Calculated properties

| compound | symmetry | case | theory | remark | theoretical energy of the lowest unoccupied state relative to the highest occupied state [eV] |
|---|---|---|---|---|---|
| TiCoPtAl | R3m | niobium substituting for titanium, 1 of 8 replaced | r²SCAN | doubtful: the moment doesn't fit the electron count, so bands are partly filled on this k-mesh | 0.000 |
| TiIrCoGe | I-4m2 | neutral titanium-on-germanium antisite defect, supercell size: 32 atoms | r²SCAN+rVV10 | doubtful: the moment doesn't fit the electron count, so bands are partly filled on this k-mesh | 0.000 |
| RbAg3Se2 | C2/m | neutral silver-on-rubidium antisite defect, supercell size: 36 atoms | DFT-LDA | - | 0.000 |
| C | P6/mmm | substitutional nitrogen atom, 1 of 36 replaced | SCC-DFTB+LJ (tight binding) | - | 0.000 |
| TiSn4Se10 | P-3m1 | - | optPBE-vdW | - | 0.162 |
| Ru7SSi8 | P1 | pair in the close arrangement | r²SCAN+D3(BJ)-ATM | - | 0.000 |
| Al2PAs | P3m1 | neutral P vacancy (site 2 of 4), 64-atom cell | TPSSh | - | 0.000 |
| Sn2Ge11Si3 | Pm | aluminum substituting for germanium (site 1 of 11), x_Al = 9.09% | HSE | - | 0.000 |